formula; space group; case; theory; result; measured
Ta5B12; R-3m; no spin; r²SCAN; formation energy per atom -0.71 eV atom⁻¹; -
BaHfSi3O9; P-6c2; -; DD-r2SCANH with spin-orbit coupling; E_g^dir − E_g (DD-r2SCANH) 0.20 eV; -
MgO: MgO with 1 C, 1 O and 3 H added, and 1 Mg removed, in charge state +1, structure 78941d; -; -; PBEsol; energy relative to the starting structure -0.57 eV; -
BiAuLa; F-43m; -; r²SCAN; magnetization M 0.00 μB per atom; -
Mn3Fe6Ga3Ge2; P4mm; -; r²SCAN; "maximum local magnetic moment 3.17 μ_B; magnetisation μ_0M 0.00 T; absolute value of the spin polarization at E_F 0.0 %; energy gain of the FM state over the most stable alternative spin configuration -9 meV per magnetic atom"; -
Os₂EuP₂; I4/mmm; -; r²SCAN; cell volume per atom 17.6 Å³/atom; -
La2AuO2; I4/mmm; (103) surface; r2SCAN+rVV10; work function φ 2.39 eV; -
CaC2-type YbC₂; -; -; r2SCAN+rVV10; "crystallographic density D_x 7.95 g/cc; ΔE vs. competing phases 10 meV/atom; atomisation energy per atom 6.20 eV atom⁻¹; DOS at E_F 0.89 per eV per atom"; density 8.097 g/cm³ (X-ray)
Li₂Na; P6₃/mmc; -; r²SCAN; "crystallographic density D_x 0.75 g/cc; ΔE vs. competing phases 38 meV/atom; atomisation energy per atom 1.37 eV atom⁻¹; DOS at E_F 0.43 per eV per atom"; -
GaSbO₄; P2/c; -; r²SCAN; "shallow-donor binding energy in the hydrogenic effective-mass approximation 24.71 meV; effective donor Bohr radius a_D 23.4 Å; effective static dielectric constant seen by a point charge 12.4"; -
TiCu₄Se₄; P-43m; -; r²SCAN; magnetization M 0.00 μB per atom; -
AcTe; Fm-3m; -; r2SCAN+rVV10; formation energy per atom -1.77 eV atom⁻¹; -
Au₂Pd₂Ba₃; Immm; (0 0 1) surface; r²SCAN; specific surface energy 0.32 J/m^2; -
Al₆Ca; P4₂/mnm; -; GGA-PBEsol; "crystallographic density D_x 2.49 g/cc; DOS at E_F 0.32 per eV per atom"; -
In₂TeO₆; P321; -; r²SCAN; cell volume per atom 12.4 Å³/atom; -
Cs3TaS4; I-43m; -; r2SCAN+rVV10; "crystallographic density D_x 4.05 g/cc; ΔE vs. competing phases 69 meV/atom; atomisation energy per atom 4.33 eV atom⁻¹"; -